Simulation summary

| Formula | Space group | Theory | Result |
|---|---|---|---|
| α-SrTa<sub>2</sub>O<sub>6</sub> | - | r2SCAN | percent change of axes for 1 percent of volume (a) 0.34; percent change of axes for 1 percent of volume (b) 0.28; percent change of axes for 1 percent of volume (c) 0.38 |
| ε-TiO | - | r2SCAN+U | percent change of axes for 1 percent of volume (a) 0.33; percent change of axes for 1 percent of volume (c) 0.34 |
| Mg<sub>2</sub>Al<sub>17</sub> | R-3m | r2SCAN | percent change of axes for 1 percent of volume (a) 0.31; percent change of axes for 1 percent of volume (c) 0.39 |
| BaSr<sub>2</sub>O<sub>3</sub> | P-3m1 | r2SCAN | percent change of axes for 1 percent of volume (a) 0.35; percent change of axes for 1 percent of volume (c) 0.31 |
| CuHg<sub>2</sub>GaSe<sub>4</sub> | I-42m | r2SCAN+rVV10 | percent change of axes for 1 percent of volume (a) 0.38; percent change of axes for 1 percent of volume (c) 0.25 |
| Mn<sub>3</sub>GeC | I4/mcm | r2SCAN | percent change of axes for 1 percent of volume (a) 0.31; percent change of axes for 1 percent of volume (c) 0.38 |
| BaRh<sub>2</sub>B<sub>2</sub> | I4/mmm | r2SCAN | percent change of axes for 1 percent of volume (a) 0.20; percent change of axes for 1 percent of volume (c) 0.60 |
| BaHf(BO<sub>3</sub>)<sub>2</sub> | R-3c | r2SCAN | percent change of axes for 1 percent of volume (a) 0.09; percent change of axes for 1 percent of volume (c) 0.82 |
| Cd₄TeSeS₂ | No. 121 | r2SCAN+rVV10 | percent change of axes for 1 percent of volume (a) 0.32; percent change of axes for 1 percent of volume (c) 0.36 |
| Ba<sub>3</sub>IrO<sub>7</sub> | P4/mbm | r2SCAN | percent change of axes for 1 percent of volume (a) 0.42; percent change of axes for 1 percent of volume (c) 0.16 |
| Pt<sub>2</sub>Si | I4/mmm | r2SCAN | percent change of axes for 1 percent of volume (a) 0.27; percent change of axes for 1 percent of volume (c) 0.47 |
| stannite Cu<sub>2</sub>FeSnS<sub>4</sub> | - | r2SCAN | percent change of axes for 1 percent of volume (a) 0.31; percent change of axes for 1 percent of volume (c) 0.39 |
| Sr<sub>2</sub>HfO<sub>4</sub> | P4<sub>2</sub>/ncm | r2SCAN | percent change of axes for 1 percent of volume (a) 0.33; percent change of axes for 1 percent of volume (c) 0.34 |
| Ca3Fe2O6 | I4/mmm | r2SCAN+U | percent change of axes for 1 percent of volume (a) 0.30; percent change of axes for 1 percent of volume (c) 0.40 |
| Cd<sub>4</sub>TeSe<sub>3</sub> | Pmm2 | r2SCAN+rVV10 | percent change of axes for 1 percent of volume (a) 0.32; percent change of axes for 1 percent of volume (b) 0.33; percent change of axes for 1 percent of volume (c) 0.35 |
| Y<sub>2</sub>Ni<sub>2</sub>Ga | Immm | r2SCAN | percent change of axes for 1 percent of volume (a) 0.23; percent change of axes for 1 percent of volume (b) 0.35; percent change of axes for 1 percent of volume (c) 0.42 |